DFT results

At the r²SCAN level, a neutral aluminum-on-molybdenum antisite defect (next to 9 Al and 3 Pt) in rhombohedral Al₉PtMo₂ (space group R3, No. 146) (vs. pure elements, 48 atoms/cell) shows a defect formation energy of -0.76 eV.

At the PBEsol level, the tetragonal chromium(II) bromide (001) surface (space group P4₂/mnm, No. 136) (film 9.4 angstroms in thickness) shows a work function of 4.69 eV.

According to LDA, a 2D form of monoclinic AsP₃ (space group Pm, No. 6) (4-layer stack) (remark: doubtful) has a work function of 4.52 eV.

At the r²SCAN level, V substituting for Ti (next to 1 S and 5 Se) in a sheet of Hf3Ti2S4Se6 (1 in 4) shows a lattice constant a of 3.627 Å, a lattice constant b of 15.84 Å, a height between the outermost atoms of 3.218 Å, a mean distance from the doped site to its 6 nearest neighbours of 2.542 Å and a change in area per atom of -0.772 %.